Compound & Symmetry & Method & Remark & E$_f$ [eV per atom] \\
\hline
VInC$_2$ & P6$_3$mc & PET-OMat-S+D3(BJ) (machine-learned potential) & - & 0.71 \\
Ti$_2$LaNaO$_6$ & P4/mmm & TPSS & doubtful: it includes the strain energy of another functional's geometry & -3.10 \\